Computed values

formula	space group	system	method	result
TlFrCl3	#225	Sn_Tl (site 1 of 2), 1 of 8 replaced	optB88-vdW	theoretical widest gap near the Fermi level 1.218 eV; theoretical gap between filled and empty levels 0.000 eV
AuYSi(10-10) slab	#189	film 6.0 angstroms in thickness	PBEsol	density of states within about 0.2 eV of the Fermi level 0.612 states/eV per atom
ZnAg2Mg5	#55	-	r2SCAN	density of states within about 0.4 eV of the Fermi level 0.278 states/eV per atom
Zn7MgS5Se3	#156	S_Se⁰ (site 3 of 3), 48-atom supercell, referenced to the pure elements	PBEsol	defect formation energy -0.36 eV